First-principles data

At the rev-vdW-DF2 level, the band of the antisymmetric Si-H stretch of SiH2 bonded to Ge and Si (one mode per cell) at the reacting site before the step SiH2* → SiH* + H* (bridging neighbouring atoms of two dimers in one row (Si and Ge)) on (001)-oriented silicon (2×1 surface, bare apart from the active site) (2.4 nm² per periodic cell) shows a harmonic frequency ω of 2105 cm^-1. At the DFT-PBEsol level, the band of the rock of NH2 bonded to Si (mixed with the motion of the slab's own bonds; Si-N stretch of NH2 bonded to Si; 9 modes per cell) on α-cristobalite SiO2(101) with 4.9 NH2 per nm² (1.6 nm² cell) (remark: such values missed their lab check in r2SCAN+rVV10; one of several forms of this termination) shows an intensity-weighted band centre (harmonic) of 908 cm^-1.